r2SCAN+rVV10 run on La6IrCl11 (space group C2/m), 193Ir Mössbauer spectrum finished: isomer shift against Ir metal (Ir) = 3.32 mm/s
r²SCAN run on Mg2Pd8Se (space group Immm) finished: mean Bader charge (Mg) = 1.61 e, mean Bader charge (Pd) = -0.39 e, mean Bader charge (Se) = -0.07 e
r²SCAN run on Cu3HfSe4 (space group P-43m) (remark: metallic, and in good metals electrons carry most of the heat) finished: bulk over shear modulus = 1.93, longitudinal sound speed = 3.00 km/s, transverse sound speed = 1.66 km/s, mean sound speed = 1.85 km/s, Debye temperature = 194 K, minimum lattice thermal conductivity = 0.43 W/(m K)
HSE06 run on PbCu3TeO7 (space group Pnma) finished: calculated least direct gap = 2.83 eV, calculated band gap with spin-orbit coupling = 2.65 eV
r²SCAN run on Ta6Mo5Co (space group Immm) finished: states at the Fermi level per eV per atom of its element (Ta 5d) = 0.33, states at the Fermi level per eV per atom of its element (Mo 4d) = 0.60, states at the Fermi level per eV per atom of its element (Co 3d) = 0.52
r²SCAN run on ZrPt9Al2 (space group P4/mmm) finished: interband ε2 (0.5 eV) = 26, interband ε2 (0.75 eV) = 31, interband ε2 (1 eV) = 29, interband ε2 (1.25 eV) = 28, interband ε2 (1.5 eV) = 25, interband ε2 (2 eV) = 33
r2SCAN+U+rVV10 run on Tl2FeSnCl6 (space group P-1) finished: distance to the next valence band of its spin = 0.25 eV
r²SCAN run on Hf2AlSi (space group P2_1/m) finished: volume = 18.0 Å³ per atom
r2SCAN+rVV10 run on BaSrAs (space group F-43m) finished: volume = 36.8 Å³ per atom
r²SCAN run on Sr2Pd3InGa4 (space group P-4m2) finished: reflectance (450 nm) = 56 %, reflectance (550 nm) = 63 %, reflectance (633 nm) = 67 %, reflectance (650 nm) = 68 %
r2SCAN shifted to the HSE06 gap run on Cr(SH)S (space group Pnma) finished: calculated onset above band gap = 0.09 eV, onset of direct absorption at 10 per μm = 2.44 eV, direct absorption at 589 nm = 2.8 per μm, efficiency of an ideal solar cell 0.5 μm thick by direct absorption = 23.4 %
r²SCAN run on Sc4IrTe (space group Pnma) finished: mean Bader charge (Sc) = 1.31 e, mean Bader charge (Ir) = -3.41 e, mean Bader charge (Te) = -1.84 e